| formula | symmetry | system | method | remark | result |
|---|---|---|---|---|---|
| SmBi₃S₆ | P2₁/m, #11 | - | HSE06 | 4f levels left out | calculated E_gap with SO coupling 1.29 eV; calculated spin-orbit-corrected direct band-gap energy 1.47 eV |
| ScVO₂(SeO₃)₂ | P2₁/c, #14 | Cr_Sc center | r²SCAN with HSE06 band edges | - | Ec − ε(-/0) 0.72 eV |
| Ca2Ni2Ir | C2/c | - | r2SCAN | - | electric field gradient asymmetry η at the nickel nucleus 0.17 |
| Yb₂ZnOsO₆ | C2/m, #12 | - | r2SCAN | - | Os quadrupolar coupling magnitude 86.5 MHz; frequency of the uppermost Os NQR line 49.3 MHz |
| WMo₂Te₆ | P3m1, #156 | - | HSE06 + spin-orbit coupling | - | undoped Seebeck coefficient at 900 K 10 uV/K |
| TiNiRhPt | Pmmm, #47 | - | r²SCAN + spin-orbit coupling | - | Rh orbital moment for magnetization along the b axis 0.019 Bohr magnetons; Pt orbital moment for magnetization along the b axis 0.025 Bohr magnetons |
| Ba3Co(CN)3 | P63/m | electrons | HSE06 + spin-orbit coupling | - | Seebeck coefficient at room temperature and a carrier concentration of 1e+18 cm⁻³ -492 uV/K; Seebeck coefficient at room temperature and a carrier concentration of 1e+19 cm⁻³ -297 uV/K; Seebeck coefficient at room temperature and a carrier concentration of 1e+20 cm⁻³ -128 uV/K; Seebeck coefficient at room temperature and a carrier concentration of 1e+21 cm⁻³ -32 uV/K |
| FeCoB | Pmma, #51 | - | r²SCAN + spin-orbit coupling | - | magnetocrystalline anisotropy constant 0.12 MJ/m³; magneto-crystalline anisotropy energy E_MCA 0.011 meV per magnetic atom; magnetocrystalline anisotropy field μ₀H_A 0.18 T; magnetic hardness parameter √(K/(μ₀M_s²)) 0.23; upper limit of the energy product 222 kJ/m³ |
| CrTeSe | P3m1 | - | r²SCAN + spin-orbit coupling | - | orbital moment per Cr atom (M ∥ c) -0.004 Bohr magnetons; orbital moment per Te atom (M ∥ c) 0.010 Bohr magnetons; orbital moment per Se atom (M ∥ c) 0.005 Bohr magnetons; orbital moment of Cr for a-axis magnetisation 0.011 Bohr magnetons; orbital moment of Te for a-axis magnetisation 0.013 Bohr magnetons; orbital moment of Se for a-axis magnetisation 0.005 Bohr magnetons |
| carborundum | P6₃mc, #186 | - | r2SCAN | signs depend on the cell's orientation | ionic contribution to the electro-optic coefficient r13 -0.26 pm/V; ionic contribution to the electro-optic coefficient r33 0.68 pm/V |
| K₂MgPaS₄ | P2/m, #10 | - | r²SCAN+rVV10 | - | magnetisation μ0M 0.058 T |
| Sc₅Co₂Ag | I4/mcm, #140 | - | r2SCAN | - | magnetic Curie temperature 67 K; molecular-field ordering temperature 88 K; paramagnetic Curie temperature θp 88 K; magnon band width 126 meV |
| Ba₄AgP | P4/mmm, #123 | - | r2SCAN | - | spin polarisation P(EF) -45 % |
| Mg₂Ir₃P | R3̄m, #166 | - | r2SCAN | - | Ir quadrupolar coupling magnitude 419 MHz; frequency of the uppermost Ir NQR line 214 MHz |
| Cs8Br4Cl3 | C2/m | - | r²SCAN+rVV10 | - | calculated Eg^dir 0.83 eV |
| Be₂(BO₃)F | R3̄c, #167 | evaluated at temperature T = 600 K | r2SCAN | - | percentage contribution of four-phonon processes to the scattering of heat-carrying phonons 20; coherences' conductivity κC as a percentage of total lattice thermal conductivity 12 |
| BaPdTe | I4₁md, #109 | - | r²SCAN + spin-orbit coupling | The undoped crystal's own electrons and holes change the coefficient by 10 μV/K or more up to 10¹⁸ per cm³ at 600 K and up to 10¹⁹ at 900 K, and the second set's often at heavier doping and lower temperature too. Those values hang on the gap, and on giving electrons and holes the same relaxation time. r2SCAN usually makes a gap too narrow. HSE06 gives these bands a gap of 1.08 eV | thermopower of the undoped material at room temperature assuming DOS-proportional scattering -955 uV/K |
| Y₂MnGa₈ | P4/mmm, #123 | - | r²SCAN + spin-orbit coupling | - | orbital moment per Mn atom (M ∥ c) 0.009 Bohr magnetons; orbital moment of Mn for a-axis magnetisation 0.013 Bohr magnetons |
| Y₈C₃NSe₃ | R3̄m, #166 | - | r2SCAN | - | interstitial electron count per f.u. 0.34 |
| NaMgMoF₆ | P3̄1c, #163 | - | r²SCAN + spin-orbit coupling | - | orbital moment per Mo atom (M ∥ c) -0.075 Bohr magnetons; Mo orbital moment for magnetization along [1 1̄ 0] -0.064 Bohr magnetons |
| AsP₅ | Cm, #8 | S_P center, 2a position with (x, y, z) = (0.26, 0, 0.14) | HSE06 | - | ε(0/+) − Ev 0.07 eV; Ec − ε(0/+) 0.70 eV; ε(-/0) − Ev 0.51 eV; Ec − ε(-/0) 0.26 eV |
| hcp yttrium | - | - | HSE06+D3 | - | net magnetic moment μ 0.70 μB/atom |
| Y3Pd2Si3 | Cmcm | holes | HSE06 + spin-orbit coupling | - | Seebeck coefficient at room temperature and a carrier concentration of 1e+20 cm⁻³ 2 uV/K; Seebeck coefficient at room temperature and a carrier concentration of 1e+21 cm⁻³ 2 uV/K |
| ErHg₃ | P6₃/mmc, #194 | - | r2SCAN | - | EFG Vzz (Hg) 13.7 ×10²¹ V/m²; electric field gradient asymmetry η at the mercury nucleus 0.97; Hg quadrupolar coupling magnitude 128 MHz; frequency of the uppermost Hg NQR line 73.3 MHz |
| BaSrCu₂Se₂F₂ | P4mm, #99 | Cu-site vanadium | r²SCAN with HSE06 band edges | - | number of unpaired electrons in the -2 charge state 4 |
| Tl₂AuAsS₄ | P2₁/m, #11 | Mössbauer hyperfine parameters of 197Au | r²SCAN+rVV10 | - | quadrupolar splitting for Au -5.59 mm/s; EFG Vzz (Au) -51.0 ×10²¹ V/m²; electric field gradient asymmetry η at the gold nucleus 0.45 |
| SiGe (110) contacted by TaN | - | - | r2SCAN | - | interfacial energy 0.87 J/m^2 |
| K₆Br₅ | C2/m, #12 | - | HSE06 | - | calculated Eg^dir 0.98 eV |
| HfZr₂AuN | P4/mmm, #123 | - | r2SCAN | - | EFG Vzz (Au) -3.70 ×10²¹ V/m²; electric field gradient asymmetry η at the gold nucleus 0.00; Au quadrupolar coupling magnitude 49.0 MHz; frequency of the uppermost Au NQR line 24.5 MHz |
| Cs2NaCrAs2 | Ibam | - | r²SCAN + spin-orbit coupling | - | As orbital moment for magnetization along the b axis 0.006 Bohr magnetons; orbital moment of As for a-axis magnetisation 0.006 Bohr magnetons |
| Cs₂KRh(CN)₆ | P2₁/c, #14 | n-type carriers | r²SCAN + spin-orbit coupling | The electrons are so heavy that they may hop rather than move in bands, which the calculation assumes | maximum power factor per unit relaxation time (PF/τ) at room temperature 2.1 ×10¹⁰ W/(m K² s); maximum power factor per unit relaxation time (PF/τ) at 600 K 1.3 ×10¹⁰ W/(m K² s); maximum power factor per unit relaxation time (PF/τ) at 900 K 0.96 ×10¹⁰ W/(m K² s) |
| Hf₂AuGa₃ | Cm, #8 | - | r2SCAN | - | EFG Vzz (Au) 15.2 ×10²¹ V/m²; electric field gradient asymmetry η at the gold nucleus 0.45; Au quadrupolar coupling magnitude 201 MHz; frequency of the uppermost Au NQR line 104 MHz |